Calculated properties

ZrNi2Pt (space group P4/mmm, tetragonal) was studied in DFT (r2SCAN), where its reflectance at 450 nm equals 62 %, its reflectance at 550 nm equals 62 %, its reflectance at 633 nm equals 62 % and its reflectance at 650 nm equals 62 %.
η-carbide W4Ni2C was studied in DFT (r2SCAN), where its elastic constant C11 equals 554 GPa, its elastic constant C12 equals 217 GPa and its elastic constant C44 equals 146 GPa.
Within DFT (r2SCAN), TaNbGe2As2 (space group P4mm, tetragonal) is found to have a Vzz(Ta) of -18.2 ×10²¹ V/m², a ηQ(Ta) of 0.00, a Ta quadrupolar coupling constant CQ (absolute value) of 1394 MHz, a max. NQR freq. (Ta) of 299 MHz, a Vzz(Nb) of -6.78 ×10²¹ V/m² and a ηQ(Nb) of 0.00.
Within DFT (r2SCAN), Ni4Rh5 (space group I4/mmm) is found to have an average Bader charge of Ni of 0.18 e and an average Bader charge of Rh of -0.15 e.
Sc4Ni3Si (space group Pmm2) was studied in DFT (r2SCAN), where its lightness (L*) equals 78, its a* equals 0.00, its yellowness (b*) equals 7 and its C* (CIELAB color) equals 7.
BiSnTe2 (space group Cmcm, orthorhombic) was studied in r2SCAN+rVV10, where its Bi 6s contribution to N(EF) in states per eV per Bi atom equals 0.019, its Bi 6p contribution to N(EF) in states per eV per Bi atom equals 0.72, its Sn 5s contribution to N(EF) in states per eV per Sn atom equals 0.079, its Sn 5p contribution to N(EF) in states per eV per Sn atom equals 0.16, its Te 5s contribution to N(EF) in states per eV per Te atom equals 0.034 and its Te 5p contribution to N(EF) in states per eV per Te atom equals 0.26.
Zn2In2S5 (space group P63mc) was studied in r2SCAN+rVV10 shifted to the HSE06 gap, where its no(589 nm) equals 2.78 and its refractive index along the c axis at 589 nm equals 3.05.
LaNi2Ga3 (space group Cmcm, orthorhombic) was studied in DFT (r2SCAN), where its wavelength at the reflectance minimum equals 390 nm and its dip reflectance equals 42 %.
Within DFT (r2SCAN), HfCoAl2 (space group Cmcm, orthorhombic) is found to have a Hf 5d contribution to N(EF) in states per eV per Hf atom of 0.60, a Co 3d contribution to N(EF) in states per eV per Co atom of 0.67 and an Al 3p contribution to N(EF) in states per eV per Al atom of 0.20.
HfPdAu (space group C2/m) was studied in DFT (r2SCAN), where its Vzz(Pd) equals -6.39 ×10²¹ V/m², its ηQ(Pd) equals 0.31, its Pd quadrupolar coupling constant CQ (absolute value) equals 102 MHz and its max. NQR freq. (Pd) equals 30.0 MHz.
LaPdAl3 (space group I4mm, tetragonal) was studied in DFT (r2SCAN), where its absorption cross section per particle volume (C_abs/V) for a small sphere immersed in water, 400 to 700 nm equals 17 μm²/μm³ and its absorption cross section per particle volume (C_abs/V) for a small sphere immersed in water, 700 to 1350 nm equals 5.4 μm²/μm³.
Y2RhSnSi (space group C2/m) was studied in DFT (r2SCAN), where its density of states at the Fermi energy equals 0.52 per eV per atom.